First-principles data

| crystal | space group | functional | result |
|---|---|---|---|
| CsBF4 | I41/amd | r²SCAN | optical permittivity ε_opt 1.93; minimum optical vibrational frequency 30 1/cm; frequency of the highest optical mode at the Γ point (LO–TO splitting included) 1138 1/cm; width of the negative-permittivity region between 770 and 1250 cm⁻¹ 58 1/cm |
| GeNbZr | I4/mmm, No. 139 | phonons alone in r2SCAN, at 300 K | electron λ_mfp (300 K, r2SCAN) 8.8 nm |
| Rb2AgBiCl6 | Fm-3m | a calculation of effective masses (r2SCAN on HSE06+D3's structure, without spin-orbit coupling) | effective hole mass mh* along the direction of smallest mass 0.45 m0; highest hole effective mass in any crystal direction 0.45 m0; vertical energy spacing from the valence band edge to the next band below 0.82 eV; minimum energy separation to the next conduction band for states near the CBM 1.83 eV; smallest separation ΔE_min to the next band for near-edge hole states 0.72 eV |
| Heusler InMgPd2 | - | r²SCAN | fraction of incident solar radiation absorbed by a flat surface 24 %; negative of the ratio of the real to the imaginary part of the permittivity at 633 nm 2.30; reflectance (633 nm) 78 %; light transmittance τv of a layer of thickness 10 nm under daylight illumination 61 %; polarization-dependent reflectance difference (633 nm) 0 points; plasma frequency anisotropy ωp,mid/ωp,max along the principal axes 1 |